{"formula": "MnFe3P4", "sg": "Pmm2", "xc": "r²SCAN", "mean density of states in a window of roughly ±0.2 eV centred on EF [states/eV per atom]": 0.688}
{"formula": "RuPd2NiSi4", "sg": "Pm", "case": "uniaxial strain ∥ [010]: -1%", "xc": "r²SCAN", "mean density of states in a window of roughly ±0.2 eV centred on EF [states/eV per atom]": 0.208, "strain energy Es [meV atom⁻¹]": 0.475, "uniaxial stress (tension positive) [GPa]": -1.301}
{"formula": "Fe2CoGe", "sg": "F-43m", "xc": "r²SCAN", "mean density of states in a window of roughly ±0.2 eV centred on EF [states/eV per atom]": 0.667, "average Fermi velocity [10⁵ m/s]": 3.622, "electron spin polarization in an energy window around EF [%]": -38.80, "maximum local spin moment [μ_B]": 2.807}
{"formula": "WVTe4", "sg": "Cm", "xc": "HSE03", "mean density of states in a window of roughly ±0.2 eV centred on EF [states/eV per atom]": 0.342}
{"formula": "Hf2Co3Si4", "sg": "P-3m1", "xc": "N12", "mean density of states in a window of roughly ±0.2 eV centred on EF [states/eV per atom]": 0.781}
{"formula": "Fe7Ni3", "sg": "C2/m", "case": "+1% uniaxial strain along [001]", "xc": "HISS", "mean density of states in a window of roughly ±0.2 eV centred on EF [states/eV per atom]": 0.264, "electron spin polarization in an energy window around EF [%]": -21.90, "maximum local spin moment [μ_B]": 3.113}
{"formula": "WRu5Si4", "sg": "P4/mmm", "xc": "r2SCAN+SOC", "remark": "doubtful", "mean density of states in a window of roughly ±0.2 eV centred on EF [states/eV per atom]": 0.221}
{"formula": "Ba4Pt", "sg": "Pm-3m", "case": "(001) plane strained biaxially by +1.5%", "xc": "PBEsol", "mean density of states in a window of roughly ±0.2 eV centred on EF [states/eV per atom]": 0.770, "strain energy Es [meV atom⁻¹]": 2.833, "direction-averaged in-plane stress σip (positive for tension) [GPa]": 0.595}
{"formula": "Co3Ga2In2", "sg": "R-3m", "case": "(10-10) plane strained biaxially by -1.5%", "xc": "PBEsol", "mean density of states in a window of roughly ±0.2 eV centred on EF [states/eV per atom]": 0.827, "strain energy Es [meV atom⁻¹]": 4.638, "direction-averaged in-plane stress σip (positive for tension) [GPa]": -3.244}
{"formula": "CdSiAsN", "sg": "I212121", "xc": "r²SCAN", "mean density of states in a window of roughly ±0.2 eV centred on EF [states/eV per atom]": 0.024}
{"formula": "In3Se", "sg": "I4/mmm", "xc": "r²SCAN", "mean density of states in a window of roughly ±0.2 eV centred on EF [states/eV per atom]": 0.314, "ΔE relative to Imm2 [meV atom⁻¹]": 118.9}
{"formula": "In2CoNiSn2", "sg": "R3m", "case": "(11-20) plane strained biaxially by +1.6%", "xc": "r2SCAN-L", "mean density of states in a window of roughly ±0.2 eV centred on EF [states/eV per atom]": 0.589}
{"formula": "PdSnBiSb", "sg": "Pm", "xc": "r²SCAN", "mean density of states in a window of roughly ±0.2 eV centred on EF [states/eV per atom]": 0.322}
{"formula": "HoFe3Zn2", "sg": "P6/mmm", "xc": "r²SCAN", "mean density of states in a window of roughly ±0.2 eV centred on EF [states/eV per atom]": 0.768, "electron spin polarization in an energy window around EF [%]": -51.60, "Hill shear modulus [GPa]": 51.23, "Young's modulus E in the Hill approximation [GPa]": 132.0, "elastic modulus C11 [GPa]": 170.7, "elastic modulus C12 [GPa]": 86.86}
{"formula": "TiIrCu4", "sg": "F-43m", "case": "(001)-plane biaxial strain: +2.4%, cell clamped out of plane", "xc": "r²SCAN", "mean density of states in a window of roughly ±0.2 eV centred on EF [states/eV per atom]": 0.806, "direction-averaged in-plane stress σip (positive for tension) [GPa]": 9.669}
{"formula": "Pt4Ag3Sn", "sg": "I4/mmm", "case": "(110) plane strained biaxially by -1.2%", "xc": "HSE06", "remark": "doubtful: the k-mesh, or the interpolation on it, may be too coarse", "mean density of states in a window of roughly ±0.2 eV centred on EF [states/eV per atom]": 0.299}